First-principles data

Calculations on a sodium atom occupying a gallium lattice site ($\mathrm{Na_{Ga}}$) in ordered Ga$_{0.875}$Al$_{0.125}$As [F-43m] (ordered alloy, 24g site, 4 As neighbours at a mean 2.46 Å) with DD-RSH-CAM yield a d$_{min}$(Na–As), q = 0 of 2.68 angstrom, a magnitude of the Na displacement from its lattice site for defect charge 0 of 0.56 angstrom, a d$_{min}$(Na–As), q = -1 of 2.63 angstrom and a magnitude of the Na displacement from its lattice site for defect charge -1 of 0.46 angstrom.